Q: What does DFT (PBE) give for Cs4ClBr3 [Cmmm] (-1.5% biaxial strain in the (001) plane, other dimensions held)?
A: The strain energy E<sub>s</sub> is 2.063 meV atom⁻¹ and the avg. in-plane stress (+ = tension) is -0.535 GPa.

Task: estimate the DFT (PBEsol) result for HgZn<sub>3</sub>S<sub>2</sub>Se<sub>2</sub> [Cm] (-0.75% uniaxial strain along [100]).
Answer: strain energy E<sub>s</sub> 0.419 meV atom⁻¹ and uniaxial normal stress (compression negative) -0.608 GPa

Task: estimate the DFT (r2SCAN) result for WTiO<sub>4</sub> [Cmmm] (+1% biaxial strain in the (010) plane) (remark: doubtful: it includes the strain energy of another functional's geometry).
Answer: strain energy E<sub>s</sub> 10.10 meV atom⁻¹

Q: What does CHGNet 0.3.0 (machine-learned potential) give for Ta<sub>3</sub>VO<sub>8</sub> [P2/m] (+1% biaxial strain in the (001) plane)?
A: The strain energy E<sub>s</sub> is 0.885 meV atom⁻¹ and the avg. in-plane stress (+ = tension) is 0.998 GPa.

Q: What does PET-OMat-S (machine-learned potential) give for beryllium oxide [P4<sub>2</sub>/mnm] (+2% biaxial strain in the (001) plane)?
A: The strain energy E<sub>s</sub> is 7.632 meV atom⁻¹ and the avg. in-plane stress (+ = tension) is 8.309 GPa.

Q: What does PET-OMat-S (machine-learned potential) give for MgLuIn<sub>3</sub>Tl<sub>3</sub> [P-4m2] (+0.5% biaxial strain in the (001) plane)?
A: The strain energy E<sub>s</sub> is 0.217 meV atom⁻¹ and the avg. in-plane stress (+ = tension) is 0.248 GPa.

Task: estimate the r2SCAN+D3(BJ)-ATM result for WS2 [P63/mmc] (+2.4% biaxial strain in the (0001) plane).
Answer: strain energy E<sub>s</sub> 19.30 meV atom⁻¹ and avg. in-plane stress (+ = tension) 6.823 GPa

Task: estimate the PBEsol+D3(BJ) result for α-quartz SiO2 [P3221] (+1% biaxial strain in the (0001) plane).
Answer: strain energy E<sub>s</sub> 0.644 meV atom⁻¹ and avg. in-plane stress (+ = tension) 0.827 GPa

Q: What does MACE-MPA-0 (machine-learned potential) give for manganese telluride [Cmcm] (-2.4% uniaxial strain along [010]) (remark: doubtful: it relaxed to a cell whose proportions differ from the given one's by over 8%)?
A: The strain energy E<sub>s</sub> is 1.991 meV atom⁻¹ and the uniaxial normal stress (compression negative) is -1.111 GPa.

Task: estimate the DFT (PBE) result for antifluorite lithium telluride [Fm-3m] (-4.5% uniaxial strain along [001]).
Answer: strain energy E<sub>s</sub> 5.954 meV atom⁻¹ and uniaxial normal stress (compression negative) -1.759 GPa

Q: What does r2SCAN+rVV10 give for Cd<sub>2</sub>SeTe [R3m] (-2% biaxial strain in the (0001) plane)?
A: The strain energy E<sub>s</sub> is 6.179 meV atom⁻¹ and the avg. in-plane stress (+ = tension) is -1.593 GPa.

Q: What does PBE+D3(BJ) give for Mo3ReS8 [Pmm2] (+2% biaxial strain in the (010) plane)?
A: The strain energy E<sub>s</sub> is 9.047 meV atom⁻¹ and the avg. in-plane stress (+ = tension) is 4.073 GPa.

Q: What does MACE-MPA-0 (machine-learned potential) give for GeSi5N8 [I-4] (+3% biaxial strain in the (001) plane)?
A: The strain energy E<sub>s</sub> is 19.44 meV atom⁻¹ and the avg. in-plane stress (+ = tension) is 10.29 GPa.

Task: estimate the DFT (PBE) result for PbSnSTe [C2/m] (+0.5% uniaxial strain along [010]).
Answer: strain energy E<sub>s</sub> 0.124 meV atom⁻¹ and uniaxial normal stress (compression negative) 0.270 GPa

Q: What does PET-OMat-S (machine-learned potential) give for Ge<sub>3</sub>Si<sub>13</sub> [Pm] (+1.5% biaxial strain in the (001) plane)?
A: The strain energy E<sub>s</sub> is 5.678 meV atom⁻¹ and the avg. in-plane stress (+ = tension) is 2.805 GPa.

Task: estimate the CHGNet 0.3.0 (machine-learned potential) result for MgCdZn2O4 [P3m1] (-1% uniaxial strain along [1-100]).
Answer: strain energy E<sub>s</sub> 0.341 meV atom⁻¹ and uniaxial normal stress (compression negative) -0.794 GPa

Task: estimate the GFN1-xTB (tight binding) result for rutile titanium dioxide [P4<sub>2</sub>/mnm] (-1.5% biaxial strain in the (001) plane).
Answer: strain energy E<sub>s</sub> 3.356 meV atom⁻¹ and avg. in-plane stress (+ = tension) -3.976 GPa

Q: What does DFT (PBEsol) give for Cd4HgTe5 [R3m] (+1.6% biaxial strain in the (0001) plane)?
A: The strain energy E<sub>s</sub> is 3.628 meV atom⁻¹ and the avg. in-plane stress (+ = tension) is 1.126 GPa.

Task: estimate the SevenNet-0 (machine-learned potential) result for Fe2Co3Ni3 [Pmmm] (+4.5% biaxial strain in the (001) plane).
Answer: strain energy E<sub>s</sub> 17.80 meV atom⁻¹ and avg. in-plane stress (+ = tension) 5.169 GPa

Task: estimate the DFT (PBE) result for Pb2HfNbO6 [P4/mmm] (+1% uniaxial strain along [001]) (remark: doubtful: it includes the strain energy of another functional's geometry).
Answer: strain energy E<sub>s</sub> -1.764 meV atom⁻¹

Task: estimate the PET-OMat-S (machine-learned potential) result for Al2AsSb [R3m] (+1.2% shear strain between [0001] and [1-100]).
Answer: strain energy E<sub>s</sub> 0.323 meV atom⁻¹ and shearing stress (τ) 0.331 GPa

Q: What does MACE-MPA-0 (machine-learned potential) give for BaSrZr<sub>2</sub>O<sub>6</sub> [Amm2] (+0.8% biaxial strain in the (100) plane)?
A: The strain energy E<sub>s</sub> is 1.773 meV atom⁻¹ and the avg. in-plane stress (+ = tension) is 2.284 GPa.

Q: What does DFT (PBE) give for spinel zinc indate [Fd-3m] (-2.4% uniaxial strain along [001])?
A: The strain energy E<sub>s</sub> is 2.989 meV atom⁻¹ and the uniaxial normal stress (compression negative) is -2.826 GPa.

Q: What does r2SCAN+rVV10 give for CdHgSTe [P3m1] (-1% biaxial strain in the (0001) plane)?
A: The strain energy E<sub>s</sub> is 1.600 meV atom⁻¹ and the avg. in-plane stress (+ = tension) is -0.783 GPa.

Task: estimate the DFT (PBE) result for boron subphosphide [R-3m] (+1% uniaxial strain along [0001], other dimensions held).
Answer: strain energy E<sub>s</sub> 1.052 meV atom⁻¹ and uniaxial normal stress (compression negative) 3.974 GPa

Q: What does MACE-MPA-0 (machine-learned potential) give for TaMo<sub>5</sub>N<sub>6</sub> [C2/m] (+3% biaxial strain in the (001) plane)?
A: The strain energy E<sub>s</sub> is 35.81 meV atom⁻¹ and the avg. in-plane stress (+ = tension) is 17.06 GPa.

Task: estimate the GFN1-xTB (tight binding) result for a two-dimensional (2D) nanosheet of ZrMoSe<sub>4</sub> (+2% uniaxial strain in its plane, at right angles to a shortest lattice vector).
Answer: strain energy E<sub>s</sub> 1.980 meV atom⁻¹ and σ<sub>2D</sub> (uniaxial, tensile positive) 0.968 N/m

Q: What does PET-OMAD-S+D3(BJ) (machine-learned potential) give for Sb4Se3Te3 [Pm] (-3% uniaxial strain along [100], other dimensions held)?
A: The strain energy E<sub>s</sub> is 5.077 meV atom⁻¹ and the uniaxial normal stress (compression negative) is -2.083 GPa.

Q: What does MACE-MPA-0+D3(BJ) (machine-learned potential) give for BiSbTe<sub>3</sub> [P2<sub>1</sub>/m] (+0.5% biaxial strain in the (001) plane)?
A: The strain energy E<sub>s</sub> is 0.267 meV atom⁻¹ and the avg. in-plane stress (+ = tension) is 0.256 GPa.

Task: estimate the SevenNet-l3i5+D3(BJ) (machine-learned potential) result for calcite-type SrCO3 [R-3c] (+3% uniaxial strain along [1-100]).
Answer: strain energy E<sub>s</sub> 2.338 meV atom⁻¹ and uniaxial normal stress (compression negative) 1.780 GPa

Q: What does MACE-MPA-0 (machine-learned potential) give for TaW2Mo2C5 [P3m1] (+1.5% shear strain between [1-100] and [0001])?
A: The strain energy E<sub>s</sub> is 0.929 meV atom⁻¹ and the shearing stress (τ) is 1.887 GPa.

Q: What does DFT (PBE) give for Li<sub>2</sub>PdO<sub>2</sub> [Immm] (+2% biaxial strain in the (100) plane)?
A: The strain energy E<sub>s</sub> is 3.729 meV atom⁻¹ and the avg. in-plane stress (+ = tension) is 3.066 GPa.